[GGA-PBEsol] rhombohedral TaNb5C6 (R32, no. 155), B on the C site (site 3 of 3), 1/12 substitution: substitution energy E_sub = 0.54 eV
[GGA-PBEsol] alpha-TiCr2, Cu on the Cr site, 1/16 substitution: electronic density of states near the Fermi level (within about 0.4 eV) = 0.835 states/eV per atom
[GGA-PBEsol] cubic Mn2CoGe (F-43m, no. 216), Al on the Ge site, 1/8 substitution (remark: doubtful: a reported test of magnetic order or of stability may not show what is said of it): cell spin magnetic moment = 23 Bohr magnetons, maximum atom-resolved spin moment = 2.637 Bohr magnetons
[HSE06] monoclinic Na5GaGe2 (P2_1/m, no. 11): calculated band gap Eg = 0.39 eV
[HSE12s] tetragonal Nb2MoNi (P4/mmm, no. 123), Ta on the Nb site, 1/16 substitution: electronic density of states near the Fermi level (within about 0.4 eV) = 0.614 states/eV per atom
[r²SCAN] rhombohedral ZnCdTe2 (R3m, no. 160), Ag on the Zn site, 1/7 substitution (remark: doubtful): substitution energy E_sub = 1.32 eV
[BEEF-vdW] cubic Rb2AgCrCl6 (Fm-3m, no. 225), neutral Ag-site vacancy, calculated in a cell of 40 atoms: cell spin magnetic moment = 11 Bohr magnetons, maximum atom-resolved spin moment = 2.822 Bohr magnetons
[optB88-vdW] rhombohedral La3Pt2 (R-3, no. 148), neutral La-site vacancy (5-fold site), calculated in a cell of 30 atoms (remark: doubtful: a label or description may not fit the structure that was computed): electronic density of states near the Fermi level (within about 0.4 eV) = 0.878 states/eV per atom
[TM] chalcopyrite magnesium silicon phosphide, Ti on the Mg site, 1/8 substitution: cell spin magnetic moment = 2.001 Bohr magnetons, maximum atom-resolved spin moment = 1.316 Bohr magnetons
[MACE-MPA-0 (machine-learned potential)] ScHfZr2 (P4/mmm), neutral Sc-on-Hf antisite, 32-atom cell, from the pure elements: defect formation enthalpy ΔHf = -0.11 eV
[HSE06] CaPd4In2, (100) surface slab, ca. 12 Å thick, in the ordered crystal's own setting: electronic density of states near the Fermi level (within about 0.2 eV) = 0.329 states/eV per atom
[LDA] tetragonal RhNi(100) slab (I4_1/amd, no. 141), 3.6 Å thin film (remark: doubtful): work function φ = 5.50 eV
[HSE06+D3] rhombohedral Mg2SeI2 (R-3m, no. 166), two-dimensional (2D) nanosheet, 1 layer thick: electron band mass = 0.30 m_0
[HSE06] CaMgPd, (100) surface slab, ~14 Å thick, outermost Mg replaced by In: calculated band gap Eg = 0.00 eV
[LDA] LiCrBr4, neutral Cr-site vacancy in a sheet, 36-atom supercell, referenced to the pure elements (remark: doubtful: it includes the strain energy of another functional's geometry): defect formation enthalpy ΔHf = 4.12 eV
[GGA-PBEsol] AuCu2Sn4, (0001) surface slab, ca. 9 Å thick, in the ordered crystal's own setting, outermost Sn sites occupied by Pb: mean nearest-neighbour distance = 2.674 Å, separation of the outermost nuclei along the surface normal = 7.498 Å, substituent–host nearest-neighbor distance in the film = 2.770 Å